Relaxed structures from a DFT study of these cases:
- interstitial C in Ru2Al3 (I4/mmm)
- off-center C on Al's site in Ru2Al3 (I4/mmm)
- interstitial C next to a vacancy of Ru in Ru2Al3 (I4/mmm)
- C at a vacancy of Al near Al on Ru's site in Ru2Al3 (I4/mmm)

They can include metastable forms and reference structures, such as a clean host or a free molecule. Learned potentials proposed many of the starting structures, and made any amorphous part.

A periodic cell (Al147CRu97), relaxed in r2SCAN:
245
Lattice="0 0 -14.2891 -10.7692 -10.7692 7.1445 -10.7692 10.7692 7.1445" pbc="T T T"
Ru -1.539 -1.541 -12.8
Al -3.075 0.002 -11.522
Al -3.08 3.081 -11.515
Al -4.608 -4.609 -9.918
Al -4.609 -1.543 -9.916
Al -1.548 -1.526 -9.92
Al -4.615 1.538 -9.921
Al -1.539 1.54 -9.925
Al -4.62 4.614 -9.916
Ru -6.15 -6.149 -8.657
Ru -6.148 -3.077 -8.653
Ru -6.15 -0.003 -8.657
Ru -3.082 0.007 -8.66
Ru -6.149 3.067 -8.654
Ru -3.08 3.081 -8.661
Ru -6.162 6.149 -8.657
Al -1.559 -1.51 -7.173
Al -10.769 -10.736 -7.122
Al -10.769 -7.673 -7.132
Al -7.678 -7.673 -7.134
Al -10.769 -4.611 -7.141
Al -7.691 -4.613 -7.143
Al -10.769 -1.54 -7.143
Al -7.689 -1.538 -7.144
Al -4.607 -1.528 -7.147
Al -10.769 1.53 -7.141
Al -7.69 1.53 -7.142
Al -4.607 1.532 -7.146
Al -10.769 4.581 -7.116
Al -7.668 4.582 -7.122
Al -4.621 4.62 -7.149
Al -10.769 7.659 -7.091
Al -7.697 7.695 -7.136
Ru -9.23 9.229 -5.655
Ru -12.309 -9.221 -5.631
Ru -9.229 -9.221 -5.631
Ru -6.149 -6.151 -5.633
Ru -12.31 -6.148 -5.629
Ru -9.229 -6.148 -5.629
Ru -12.31 -3.076 -5.63
Ru -9.228 -3.076 -5.63
Ru -6.146 -3.078 -5.634
Ru -12.311 -0.005 -5.63
Ru -9.227 -0.005 -5.63
Ru -6.141 -0.007 -5.63
Ru -3.052 -0.011 -5.619
Ru -12.31 3.064 -5.623
Ru -9.229 3.064 -5.623
Ru -6.146 3.066 -5.632
Ru -12.31 6.14 -5.612
Ru -9.229 6.14 -5.612
Ru -6.157 6.154 -5.631
Al -10.769 -7.685 -4.369
Al -7.689 -7.688 -4.371
Al -13.851 -4.612 -4.371
Al -10.769 -4.611 -4.371
Al -7.687 -4.612 -4.371
Al -13.854 -1.541 -4.372
Al -10.769 -1.54 -4.372
Al -7.685 -1.541 -4.372
Al -4.604 -1.548 -4.367
Al -13.852 1.529 -4.37
Al -10.769 1.528 -4.37
Al -7.686 1.529 -4.37
Al -4.607 1.538 -4.376
Al -13.858 4.599 -4.365
Al -10.769 4.602 -4.36
Al -7.681 4.599 -4.365
Al -4.622 4.623 -4.376
Al -13.839 7.695 -4.373
Al -10.769 7.698 -4.367
Al -7.699 7.695 -4.373
Al -10.769 10.765 -4.373
Al -9.23 -9.229 -2.78
Al -12.31 -6.15 -2.775
Al -9.228 -6.15 -2.775
Al -15.394 -3.08 -2.77
Al -12.311 -3.075 -2.771
Al -9.228 -3.075 -2.771
Al -6.144 -3.08 -2.77
Al -15.398 -0.004 -2.772
Al -12.311 -0.006 -2.77
Al -9.227 -0.006 -2.77
Al -6.14 -0.004 -2.772
Al -3.067 0.01 -2.78
Al -15.397 3.066 -2.776
Al -12.307 3.069 -2.773
Al -9.232 3.069 -2.773
Al -6.142 3.066 -2.776
Al -12.321 6.138 -2.78
Al -9.217 6.138 -2.78
Al -6.161 6.161 -2.774
Ru -10.769 -7.688 -1.517
Ru -7.689 -7.688 -1.517
Ru -13.852 -4.613 -1.516
Ru -10.769 -4.612 -1.516
Ru -7.687 -4.613 -1.516
Ru -16.955 -1.543 -1.52
Ru -13.859 -1.541 -1.514
Ru -10.769 -1.54 -1.51
Ru -7.679 -1.541 -1.514
Ru -4.584 -1.543 -1.52
Ru -16.933 1.537 -1.513
Ru -13.853 1.531 -1.517
Ru -10.769 1.534 -1.509
Ru -7.685 1.531 -1.517
Ru -4.606 1.537 -1.513
Ru -13.857 4.6 -1.522
Ru -10.769 4.621 -1.5
Ru -7.682 4.6 -1.522
Ru -4.62 4.62 -1.513
Ru -13.832 7.691 -1.495
Ru -10.769 7.688 -1.513
Ru -7.706 7.691 -1.495
Ru -10.769 10.764 -1.51
Al -12.313 -9.219 -0.019
Al -9.226 -9.219 -0.019
Al -12.311 -6.145 -0.009
Al -9.227 -6.145 -0.009
Al -6.148 -6.149 -0.005
Al -15.392 -3.078 -0.002
Al -12.31 -3.077 -0.002
Al -9.228 -3.077 -0.002
Al -6.146 -3.078 -0.002
Al -3.072 -3.074 0.009
Al -18.467 -0.002 0.003
Al -15.392 -0.004 -0.003
Al -12.313 -0.005 -0.002
Al -9.225 -0.005 -0.002
Al -6.146 -0.004 -0.003
Al -3.071 -0.002 0.003
Al -15.389 3.069 -0.005
Al -12.322 3.066 -0.011
Al -9.217 3.066 -0.011
Al -6.149 3.069 -0.005
Al -15.382 6.141 -0.007
Al -12.337 6.116 -0.03
Al -9.202 6.116 -0.03
Al -6.156 6.141 -0.007
Ru -10.769 -10.74 1.471
Ru -13.854 -7.68 1.499
Ru -10.769 -7.668 1.499
Ru -7.685 -7.68 1.499
Ru -13.849 -4.612 1.509
Ru -10.769 -4.61 1.51
Ru -7.689 -4.612 1.509
Ru -16.926 -1.54 1.51
Ru -13.85 -1.54 1.51
Ru -10.769 -1.54 1.51
Ru -7.688 -1.54 1.51
Ru -4.613 -1.54 1.51
Ru -16.923 1.538 1.507
Ru -13.846 1.534 1.51
Ru -10.769 1.533 1.508
Ru -7.692 1.534 1.51
Ru -4.615 1.538 1.507
Ru -13.847 4.605 1.502
Ru -10.769 4.612 1.495
Ru -7.691 4.605 1.502
Ru -4.62 4.618 1.512
Ru -13.819 7.682 1.51
Ru -7.719 7.682 1.51
Al -12.336 -9.18 2.734
Al -9.202 -9.18 2.734
Al -12.32 6.119 2.71
Al -9.218 6.119 2.71
Al -12.294 9.174 2.696
Al -9.244 9.174 2.696
Al -12.313 -6.143 2.767
Al -9.225 -6.143 2.767
Al -6.148 -6.146 2.769
Al -15.387 -3.077 2.769
Al -12.309 -3.075 2.769
Al -9.229 -3.075 2.769
Al -6.151 -3.077 2.769
Al -18.463 0.002 2.767
Al -15.387 -0.003 2.769
Al -12.309 -0.004 2.77
Al -9.23 -0.004 2.77
Al -6.151 -0.003 2.769
Al -15.389 3.068 2.766
Al -12.308 3.068 2.77
Al -9.23 3.068 2.77
Al -6.149 3.068 2.766
Al -15.383 6.146 2.771
Al -6.155 6.146 2.771
C -10.769 9.179 3.977
Al -10.769 -10.493 4.384
Al -13.859 -7.671 4.376
Al -10.769 -7.662 4.376
Al -7.679 -7.671 4.376
Al -13.849 -4.61 4.375
Al -10.769 -4.611 4.375
Al -7.689 -4.61 4.375
Al -19.991 -1.526 4.369
Al -16.929 -1.543 4.373
Al -13.849 -1.541 4.375
Al -10.769 -1.541 4.375
Al -7.689 -1.541 4.375
Al -16.923 1.538 4.368
Al -13.848 1.533 4.375
Al -10.769 1.531 4.376
Al -7.69 1.533 4.375
Al -16.919 4.614 4.373
Al -13.858 4.591 4.375
Al -10.769 4.597 4.377
Al -7.68 4.591 4.375
Al -13.83 7.662 4.375
Al -7.709 7.662 4.375
Al -10.769 7.375 4.515
Ru -12.311 -6.147 5.636
Ru -9.227 -6.147 5.636
Ru -15.391 -3.077 5.636
Ru -12.309 -3.076 5.635
Ru -9.229 -3.076 5.635
Ru -18.456 0.007 5.629
Ru -15.388 -0.003 5.632
Ru -12.309 -0.004 5.633
Ru -9.23 -0.004 5.633
Ru -15.39 3.067 5.635
Ru -12.309 3.068 5.634
Ru -9.229 3.068 5.634
Ru -15.376 6.149 5.632
Ru -12.245 9.227 5.605
Ru -9.293 9.227 5.605
Ru -12.327 -9.2 5.657
Ru -9.212 -9.2 5.657
Ru -12.341 6.101 5.7
Ru -9.198 6.101 5.7
Al -13.848 -4.613 7.146
Al -19.979 -1.51 7.116
Al -16.932 -1.528 7.142
Al -13.849 -1.538 7.145
Al -16.931 1.532 7.144
Al -13.848 1.53 7.147
Al -13.86 -7.673 7.155
Al -13.87 4.582 7.167
Ru -15.393 -3.078 8.655
Ru -18.487 -0.011 8.67
Ru -15.397 -0.007 8.659
Ru -15.393 3.066 8.657
Ru -15.381 6.154 8.658
Al -16.935 -1.548 9.922
Al -16.931 1.538 9.913
Al -18.472 0.01 11.509

A periodic cell (Al147CRu97), relaxed in r2SCAN:
245
Lattice="0 0 -14.2891 -10.7692 -10.7692 7.1445 -10.7692 10.7692 7.1445" pbc="T T T"
Ru -1.545 -1.526 -12.747
Al -3.086 -3.077 -11.513
Al -3.098 0.037 -11.526
Al -1.557 -1.481 -9.958
Al -4.619 -1.515 -9.938
Al -4.639 1.576 -9.931
Al -4.625 4.626 -9.918
Ru -6.118 -3.077 -8.663
Ru -6.149 0.011 -8.66
Ru -3.098 0.043 -8.682
Ru -6.164 3.091 -8.658
Ru -6.169 6.161 -8.664
Al -4.634 -1.488 -7.161
Al -10.771 -10.753 -7.135
Al -10.763 -4.61 -7.144
Al -7.681 -4.616 -7.147
Al -10.763 -1.543 -7.144
Al -7.681 -1.538 -7.147
Al -1.511 -1.12 -7.135
Al -7.688 1.537 -7.145
Al -4.619 1.557 -7.141
Al -10.771 4.599 -7.135
Al -7.694 4.615 -7.141
Al -10.78 7.692 -7.102
Al -7.693 7.692 -7.138
Ru -12.309 -9.216 -5.633
Ru -9.226 -9.22 -5.632
Ru -12.308 -6.145 -5.635
Ru -9.222 -6.147 -5.635
Ru -12.304 -3.077 -5.634
Ru -9.213 -3.077 -5.634
Ru -6.108 -3.077 -5.638
Ru -12.308 -0.009 -5.635
Ru -9.222 -0.007 -5.635
Ru -6.138 0.001 -5.63
Ru -3.078 0.009 -5.595
Ru -12.309 3.062 -5.633
Ru -9.226 3.066 -5.632
Ru -6.154 3.079 -5.633
Ru -3.084 3.084 -5.626
Ru -12.314 6.141 -5.603
Ru -9.237 6.151 -5.618
Ru -6.164 6.157 -5.629
Ru -9.237 9.234 -5.618
Al -10.758 -10.744 -4.372
Al -13.852 -7.675 -4.381
Al -10.766 -7.676 -4.381
Al -7.682 -7.683 -4.378
Al -13.849 -4.611 -4.375
Al -10.764 -4.611 -4.375
Al -7.677 -4.612 -4.377
Al -13.849 -1.543 -4.375
Al -10.764 -1.543 -4.375
Al -7.677 -1.542 -4.377
Al -4.604 -1.545 -4.361
Al -13.852 1.521 -4.381
Al -10.766 1.522 -4.381
Al -7.682 1.529 -4.378
Al -4.624 1.556 -4.354
Al -13.868 4.579 -4.382
Al -10.758 4.59 -4.372
Al -7.692 4.61 -4.372
Al -4.625 4.624 -4.368
Al -10.78 7.692 -4.39
Al -7.705 7.692 -4.372
Al -12.311 -9.2 -2.788
Al -9.213 -9.199 -2.788
Al -12.308 -6.144 -2.772
Al -9.223 -6.145 -2.774
Al -15.389 -3.077 -2.77
Al -12.307 -3.077 -2.771
Al -9.223 -3.077 -2.773
Al -6.144 -3.077 -2.769
Al -15.394 -0.011 -2.773
Al -12.308 -0.009 -2.772
Al -9.223 -0.009 -2.774
Al -6.146 -0.003 -2.769
Al -3.058 -0.006 -2.783
Al -15.409 3.04 -2.786
Al -12.311 3.047 -2.788
Al -9.213 3.045 -2.788
Al -6.157 3.077 -2.766
Al -15.389 6.13 -2.793
Al -12.326 6.096 -2.814
Al -9.241 6.153 -2.778
Al -6.174 6.161 -2.764
Al -9.241 9.232 -2.778
Ru -10.75 -10.744 -1.539
Ru -13.854 -7.675 -1.515
Ru -10.765 -7.684 -1.514
Ru -7.687 -7.684 -1.51
Ru -13.85 -4.61 -1.512
Ru -10.766 -4.612 -1.513
Ru -7.683 -4.612 -1.514
Ru -16.938 -1.545 -1.52
Ru -13.85 -1.543 -1.512
Ru -10.766 -1.541 -1.513
Ru -7.683 -1.542 -1.514
Ru -4.598 -1.543 -1.524
Ru -1.537 -1.527 -1.473
Ru -16.934 1.525 -1.513
Ru -13.854 1.522 -1.515
Ru -10.765 1.53 -1.514
Ru -7.687 1.53 -1.51
Ru -4.613 1.54 -1.517
Ru -16.918 4.605 -1.516
Ru -13.868 4.573 -1.538
Ru -10.75 4.59 -1.539
Ru -7.705 4.61 -1.516
Ru -4.626 4.621 -1.511
Ru -13.836 7.692 -1.52
Ru -7.755 7.692 -1.49
Ru -10.908 7.692 -1.343
C -12.39 7.692 -0.057
Al -12.317 -9.155 0.001
Al -9.216 -9.207 -0.001
Al -15.392 -6.143 -0.001
Al -12.311 -6.14 0.001
Al -9.228 -6.142 -0.001
Al -15.394 -3.077 -0.001
Al -12.31 -3.077 0.001
Al -9.228 -3.077 -0.001
Al -6.145 -3.077 -0.005
Al -18.463 0.001 0.003
Al -15.392 -0.011 -0.001
Al -12.311 -0.014 0.001
Al -9.228 -0.012 -0.001
Al -6.145 -0.005 -0.006
Al -3.081 0.013 0
Al -12.317 3.001 0.001
Al -18.458 3.078 0
Al -15.388 3.059 0.003
Al -9.216 3.053 -0.001
Al -6.163 3.087 0.001
Al -12.28 5.736 0.009
Al -15.403 6.104 -0.017
Al -9.236 6.101 0.01
Al -6.166 6.139 0.001
Ru -13.744 7.692 1.361
Ru -10.745 -10.692 1.545
Ru -10.766 -7.664 1.514
Ru -7.691 -7.687 1.506
Ru -13.854 -4.612 1.515
Ru -10.769 -4.607 1.515
Ru -7.688 -4.613 1.509
Ru -16.933 -1.541 1.516
Ru -13.854 -1.542 1.515
Ru -10.769 -1.547 1.515
Ru -7.688 -1.541 1.509
Ru -4.614 -1.533 1.51
Ru -16.923 1.536 1.511
Ru -13.853 1.531 1.519
Ru -10.766 1.51 1.514
Ru -7.691 1.534 1.506
Ru -4.626 1.556 1.503
Ru -10.745 4.539 1.545
Ru -16.908 4.614 1.515
Ru -13.847 4.607 1.55
Ru -7.718 4.627 1.527
Ru -4.625 4.624 1.512
Ru -7.707 7.692 1.498
Al -12.229 6.181 2.73
Al -9.309 6.216 2.718
Al -12.229 9.203 2.73
Al -9.309 9.169 2.718
Al -12.307 -9.193 2.798
Al -9.213 -9.188 2.798
Al -12.311 -6.142 2.775
Al -9.225 -6.142 2.774
Al -15.396 -3.077 2.774
Al -12.312 -3.077 2.773
Al -9.225 -3.077 2.772
Al -6.148 -3.077 2.765
Al -18.462 0.005 2.773
Al -15.394 -0.009 2.777
Al -12.311 -0.012 2.775
Al -9.225 -0.012 2.774
Al -6.156 0.007 2.761
Al -12.307 3.04 2.798
Al -9.213 3.034 2.798
Al -15.393 3.06 2.791
Al -6.171 3.092 2.768
Al -15.373 6.161 2.784
Al -6.163 6.163 2.775
Al -13.851 -7.678 4.382
Al -10.767 -7.673 4.384
Al -7.687 -7.687 4.381
Al -13.855 -4.609 4.378
Al -10.768 -4.609 4.377
Al -7.681 -4.612 4.375
Al -16.943 -1.546 4.38
Al -13.855 -1.545 4.378
Al -10.768 -1.545 4.377
Al -7.681 -1.541 4.375
Al -16.926 1.538 4.378
Al -13.851 1.524 4.382
Al -10.767 1.519 4.384
Al -7.687 1.534 4.381
Al -16.916 4.618 4.375
Al -13.827 4.622 4.362
Al -10.759 4.614 4.37
Al -7.72 4.638 4.362
Al -13.798 7.692 4.391
Al -7.733 7.692 4.366
Al -10.777 7.692 4.512
Ru -12.306 -9.223 5.628
Ru -9.229 -9.225 5.632
Ru -12.31 -6.144 5.637
Ru -9.225 -6.147 5.636
Ru -15.409 -3.077 5.641
Ru -12.313 -3.077 5.639
Ru -9.217 -3.077 5.635
Ru -18.474 0.006 5.628
Ru -15.395 -0.006 5.634
Ru -12.31 -0.01 5.637
Ru -9.225 -0.007 5.636
Ru -15.382 3.075 5.628
Ru -12.306 3.07 5.628
Ru -9.229 3.071 5.632
Ru -15.367 6.159 5.621
Ru -12.306 6.142 5.671
Ru -9.237 6.15 5.672
Ru -9.237 9.235 5.672
Al -13.848 -7.684 7.142
Al -10.768 -7.685 7.143
Al -13.852 -4.615 7.146
Al -16.936 -1.524 7.145
Al -13.852 -1.539 7.146
Al -16.933 1.528 7.146
Al -13.848 1.53 7.142
Al -10.768 1.531 7.143
Al -16.914 4.621 7.139
Al -13.85 4.602 7.145
Al -20.005 -1.485 7.154
Al -13.844 7.692 7.159
Ru -15.395 3.059 8.648
Ru -15.388 -3.077 8.65
Ru -18.487 -0.012 8.672
Ru -15.394 -0.008 8.656
Ru -15.384 6.149 8.654
Al -16.932 -1.548 9.92
Al -16.94 1.523 9.912
Al -16.926 4.609 9.905
Al -21.528 0.001 11.514
Al -18.489 -0.023 11.506

A periodic cell (Al147CRu97), relaxed in r2SCAN:
245
Lattice="0 0 -14.2891 -10.7692 -10.7692 7.1445 -10.7692 10.7692 7.1445" pbc="T T T"
Ru -1.545 -1.532 -12.76
Ru -1.542 1.536 -12.773
Al -3.09 -3.077 -11.507
Al -3.096 0.019 -11.503
Al -3.082 3.084 -11.52
Al -4.633 -4.615 -9.923
Al -4.633 -1.539 -9.923
Al -1.542 -1.535 -9.917
Al -4.638 1.561 -9.924
Al -4.625 4.618 -9.914
Ru -6.159 -6.161 -8.66
Ru -6.157 -3.077 -8.653
Ru -6.159 0.007 -8.66
Ru -3.097 0.021 -8.686
Ru -3.084 3.082 -8.66
Ru -3.081 -3.077 -8.649
Ru -6.161 3.084 -8.647
Ru -6.185 6.155 -8.65
Al -4.617 -1.529 -7.154
Al -1.649 -1.428 -7.218
Al -1.548 1.54 -7.154
Al -10.769 -10.757 -7.127
Al -10.769 -7.695 -7.139
Al -7.695 -7.693 -7.142
Al -7.693 -4.621 -7.149
Al -7.693 -1.533 -7.149
Al -10.769 1.542 -7.139
Al -7.695 1.539 -7.142
Al -4.615 1.538 -7.149
Al -10.769 4.603 -7.127
Al -7.699 4.623 -7.132
Al -4.616 4.618 -7.142
Al -10.769 7.692 -6.918
Ru -12.31 -6.152 -5.633
Ru -9.228 -6.152 -5.633
Ru -12.313 -3.077 -5.634
Ru -9.225 -3.077 -5.634
Ru -6.132 -3.077 -5.643
Ru -12.31 -0.002 -5.633
Ru -9.228 -0.002 -5.633
Ru -6.146 -0.005 -5.638
Ru -3.067 -0.01 -5.629
Ru -12.311 3.079 -5.628
Ru -9.228 3.079 -5.628
Ru -6.148 3.071 -5.636
Ru -3.072 3.07 -5.638
Ru -12.314 6.148 -5.615
Ru -9.225 6.148 -5.615
Ru -6.156 6.151 -5.628
Al -10.769 -10.757 -4.362
Al -10.769 -7.685 -4.376
Al -7.687 -7.685 -4.375
Al -13.855 -4.613 -4.375
Al -10.769 -4.613 -4.374
Al -7.684 -4.613 -4.375
Al -13.855 -1.541 -4.375
Al -10.769 -1.541 -4.374
Al -7.684 -1.541 -4.375
Al -4.611 -1.537 -4.385
Al -13.852 1.532 -4.375
Al -10.769 1.531 -4.376
Al -7.687 1.532 -4.375
Al -4.614 1.537 -4.382
Al -1.54 1.534 -4.385
Al -13.865 4.597 -4.359
Al -10.769 4.603 -4.362
Al -7.674 4.597 -4.359
Al -4.609 4.61 -4.375
Al -1.56 -1.517 -4.296
Al -10.769 7.692 -4.332
Al -12.307 -9.214 -2.779
Al -9.231 -9.214 -2.779
Al -12.311 -6.15 -2.772
Al -9.228 -6.15 -2.772
Al -15.4 -3.077 -2.77
Al -12.311 -3.077 -2.771
Al -9.227 -3.077 -2.771
Al -6.138 -3.077 -2.77
Al -3.116 -3.077 -2.787
Al -15.394 -0.003 -2.77
Al -12.311 -0.004 -2.772
Al -9.228 -0.004 -2.772
Al -6.144 -0.003 -2.77
Al -3.087 0.01 -2.762
Al -15.407 3.054 -2.78
Al -12.307 3.06 -2.779
Al -9.231 3.06 -2.779
Al -6.131 3.054 -2.78
Al -3.074 3.067 -2.77
Al -12.311 6.15 -2.772
Al -9.227 6.15 -2.772
Ru -10.769 -10.765 -1.504
Ru -10.769 -7.689 -1.508
Ru -7.685 -7.687 -1.516
Ru -13.86 -4.613 -1.514
Ru -10.769 -4.614 -1.511
Ru -7.678 -4.613 -1.514
Ru -16.954 -1.54 -1.505
Ru -13.86 -1.541 -1.514
Ru -10.769 -1.54 -1.511
Ru -7.678 -1.541 -1.514
Ru -4.584 -1.54 -1.505
Ru -16.93 1.531 -1.502
Ru -13.853 1.533 -1.516
Ru -10.769 1.535 -1.508
Ru -7.685 1.533 -1.516
Ru -4.608 1.531 -1.502
Ru -1.537 1.507 -1.505
Ru -13.867 4.595 -1.542
Ru -10.769 4.612 -1.504
Ru -7.672 4.595 -1.542
Ru -4.61 4.608 -1.516
Ru -10.769 7.692 -1.393
Al -12.418 6.043 -0.073
Al -9.12 6.043 -0.073
Al -12.313 -6.153 -0.004
Al -9.226 -6.153 -0.004
Al -6.153 -6.151 0.002
Al -18.449 -3.077 0.018
Al -15.388 -3.077 0.005
Al -12.311 -3.077 -0.001
Al -9.228 -3.077 -0.001
Al -6.151 -3.077 0.005
Al -3.089 -3.077 0.018
Al -18.469 -0.007 0.012
Al -15.385 -0.003 0.002
Al -12.313 -0.001 -0.004
Al -9.226 -0.001 -0.004
Al -6.153 -0.003 0.002
Al -3.07 -0.007 0.012
Al -15.384 3.077 -0.005
Al -12.317 3.076 -0.009
Al -9.221 3.076 -0.009
Al -6.154 3.077 -0.005
Al -3.074 3.076 0.002
Al -15.386 6.145 -0.009
Al -6.153 6.145 -0.009
Al -10.769 7.692 1.236
Ru -10.769 -7.714 1.501
Ru -13.844 -4.618 1.511
Ru -10.769 -4.621 1.511
Ru -7.694 -4.618 1.511
Ru -19.994 -1.532 1.529
Ru -16.925 -1.535 1.516
Ru -13.844 -1.536 1.511
Ru -10.769 -1.533 1.511
Ru -7.694 -1.536 1.511
Ru -4.613 -1.535 1.516
Ru -19.997 1.536 1.516
Ru -16.917 1.545 1.508
Ru -13.841 1.546 1.507
Ru -7.697 1.546 1.507
Ru -4.621 1.545 1.508
Ru -10.769 1.56 1.501
Ru -16.916 4.62 1.507
Ru -13.836 4.626 1.515
Ru -7.702 4.626 1.515
Ru -4.623 4.62 1.507
Ru -10.769 4.719 1.532
Ru -13.742 7.692 1.532
Ru -7.796 7.692 1.532
Ru -10.769 10.666 1.532
Al -12.305 -6.162 2.77
Al -9.233 -6.162 2.77
Al -6.161 -6.159 2.769
Al -18.449 -3.077 2.783
Al -15.377 -3.077 2.769
Al -12.305 -3.077 2.77
Al -9.233 -3.077 2.77
Al -6.161 -3.077 2.769
Al -18.443 0.019 2.786
Al -15.378 0.005 2.769
Al -12.305 0.009 2.77
Al -9.233 0.009 2.77
Al -6.161 0.005 2.769
Al -15.383 3.078 2.762
Al -12.309 3.081 2.76
Al -9.229 3.081 2.76
Al -6.155 3.078 2.762
Al -12.329 6.132 2.848
Al -9.209 6.132 2.848
Al -15.38 6.152 2.76
Al -6.158 6.152 2.76
Al -10.769 -10.73 4.357
Al -10.769 -7.708 4.374
Al -16.906 -4.615 4.366
Al -13.842 -4.618 4.372
Al -10.769 -4.619 4.373
Al -7.696 -4.618 4.372
Al -19.996 -1.535 4.373
Al -16.906 -1.539 4.366
Al -13.842 -1.535 4.372
Al -10.769 -1.535 4.373
Al -7.696 -1.535 4.372
Al -13.843 1.548 4.375
Al -7.695 1.548 4.375
Al -16.9 1.561 4.365
Al -10.769 1.554 4.374
Al -16.913 4.618 4.375
Al -13.856 4.605 4.382
Al -10.769 4.576 4.357
Al -7.682 4.605 4.382
C -10.769 7.692 5.276
Ru -12.305 -6.168 5.63
Ru -9.234 -6.168 5.63
Ru -18.458 -3.077 5.64
Ru -15.381 -3.077 5.636
Ru -12.306 -3.077 5.634
Ru -9.232 -3.077 5.634
Ru -18.441 0.021 5.603
Ru -15.379 0.007 5.629
Ru -12.305 0.014 5.63
Ru -9.234 0.014 5.63
Ru -15.377 3.084 5.642
Ru -12.306 3.108 5.639
Ru -9.232 3.108 5.639
Ru -15.353 6.155 5.639
Ru -12.206 6.256 5.57
Ru -9.333 6.256 5.57
Ru -12.206 9.129 5.57
Ru -9.333 9.129 5.57
Al -13.845 -4.621 7.14
Al -10.769 -4.618 7.143
Al -16.922 -1.529 7.135
Al -13.845 -1.533 7.14
Al -10.769 -1.535 7.143
Al -19.889 -1.428 7.071
Al -19.991 1.54 7.135
Al -16.923 1.538 7.14
Al -13.843 1.539 7.147
Al -13.839 4.623 7.157
Ru -15.406 -3.077 8.646
Ru -18.472 -0.01 8.66
Ru -15.392 -0.005 8.651
Ru -18.466 3.07 8.651
Ru -15.391 3.071 8.653
Ru -15.383 6.151 8.661
Al -16.927 -1.537 9.904
Al -19.998 1.534 9.904
Al -16.925 1.537 9.907
Al -19.978 -1.517 9.993
Al -18.422 -3.077 11.502
Al -18.451 0.01 11.527
Al -18.464 3.067 11.519
Ru -20.002 1.507 12.784
